Calculated properties

Calculations on trigonal CuAlF6 [P3, no. 143] with DFT-PBEsol (remark: doubtful) yield a relative energy E_rel (reference: R-3 ordering) of -8.348 meV atom⁻¹. Calculations on ZrPt2Sn [P42/mmc] with DFT-PBEsol yield a volume per atom of 18.5 Å^3/atom. With HSE06+D3(BJ), we obtain for orthorhombic C5H3Cl2N [Fmm2, no. 42] a volume per atom of 13.8 Å^3/atom. Calculations on Sn8Si7C [R3m] with DFT-PBEsol yield a ΔEf of 0.31 eV per atom. Calculations on orthorhombic Pb3SnS4 [Cmmm, no. 65] (at a pressure of 1.5 GPa) with DFT-r2SCAN yield an a-axis length of 8.329 Å, a b of 11.78 Å, a unit cell dimension c of 4.164 Å, a mass density of 7.062 g/cm3, a mean NN distance of 2.927 Å and a shortest S nearest-neighbour distance of 2.910 Å. With DFT-PBEsol, we obtain for monoclinic ordered Ga0.8Al0.2Sb [Cm, no. 8] ((11-20)-plane biaxial strain: -0.8%) a strain energy Es of 1.379 meV atom⁻¹ and a mean in-plane normal stress in the tension-positive convention of -0.899 GPa. With HSE06+D3(BJ), we obtain for triclinic C10H8Cl2CuI2N2 [P-1, no. 2] (uniaxial strain ε = +1% along [100]) (remark: doubtful) an electron band mass of 2.97 m₀. With PBEsol+DMFT, we obtain for orthorhombic La4CoBi2 [Cmmm, no. 65] a largest long-lived d-shell local moment in the paramagnetic state of 0.047 Bohr magnetons, a largest unscreened (instantaneous) d-shell local moment of 1.388 Bohr magnetons and a quasiparticle mass renormalization of 1.034. Calculations on trigonal Co2O [P-31m, no. 162] with DFT-PBEsol yield a volume per atom of 9.9 Å^3/atom. Calculations on LuScMn4C4 [F222] with DFT-HSE06 yield a calculated electronic band gap of 0.00 eV. Calculations on tetragonal SrCuAs [I41md, no. 109] with DFT-PBEsol yield a mass density of 5.751 g/cm3, a mean NN distance of 2.692 Å, an a-axis length of 4.239 Å, a unit cell dimension c of 14.53 Å and an average Sr-site bond length (12 nearest neighbors) of 3.228 Å. Calculations on rhombohedral ordered InAl0.5Ga0.5Se3 [R3m, no. 160] (uniaxial strain ε = -0.75% along [11-20]) with rev-vdW-DF2 yield an electron band mass of 0.10 m₀. With DFT-r2SCAN, we obtain for tetragonal La2Au3AlSn4 [P-4m2, no. 115] a ΔEf of -0.60 eV per atom. Calculations on monoclinic HfGa2F8 [C2/m, no. 12] with MGGAC yield a calculated electronic band gap of 5.00 eV. Calculations on hexagonal CoAl6Ge2 [P-62m, no. 189] (42% unlike-species pairs, P-62m ordering) with DFT (LDA) (remark: doubtful: it includes the strain energy of another functional's geometry) yield a ΔE relative to the P-62m ordered structure (50% unlike pairs) of 158.9 meV atom⁻¹. With DFT-HSE06, we obtain for orthorhombic RhAlCu2 [Pmm2, no. 25] (-3% (001) biaxial strain, out-of-plane dimension fixed) a density of states N(E) averaged over approximately EF ± 0.2 eV of 0.272 states/eV per atom, a strain energy Es of 29.41 meV atom⁻¹ and a mean in-plane normal stress in the tension-positive convention of -12.94 GPa. With r²SCAN+rVV10, we obtain for tetragonal Au4MnTe4 [I-42m, no. 121] a net spin moment of 0.45 μB/atom. Calculations on orthorhombic Pd2Se3 [Cmcm, no. 63] with r²SCAN+rVV10 yield a volume per atom of 22.8 Å^3/atom. With DFT-r2SCAN, we obtain for YScSe [P4/nmm] (-0.8% biaxial strain in the (001) plane) a strain perpendicular to the (001) plane of 0.468 %. With DFT-HSE06, we obtain for Ba2OTe [P4/nmm] (-1% biaxial strain in the (001) plane) an E_onset (α = 10 μm⁻¹) of 3.678 eV, a R(589 nm) of 15.46 %, an index of refraction n for 589 nm light of 2.296, an absorption index k at 589 nm of 0.000, an index of refraction n for 193 nm light of 1.913 and an absorption index k at 193 nm of 1.436. Calculations on BaZn2Si [Cmcm] with DFT-PBEsol yield an aggregate shear-wave velocity VS of 2.290 km/s and a θD from elastic constants of 270.4 K. With DFT-HSE06, we obtain for CN [P63mc] (remark: doubtful: it includes the strain energy of another functional's geometry) an energy per atom referenced to the Pnnm structure of 1935 meV atom⁻¹. With DFT-r2SCAN, we obtain for hexagonal ScTi3Bi2P2 [P-6m2, no. 187] (28% unlike-species pairs, P3m1 ordering) (remark: doubtful: a label or description may not fit the structure that was computed) a density of states N(E) averaged over approximately EF ± 0.4 eV of 0.620 states/eV per atom and a ΔE relative to the P3m1 ordered structure (24% unlike pairs) of -0.059 meV atom⁻¹. Calculations on orthorhombic PbTaNO2 [Imma, no. 74] with SevenNet-0 (machine-learned potential) (remark: without LO-TO splitting) yield a highest-frequency Γ mode without LO–TO splitting of 896 1/cm.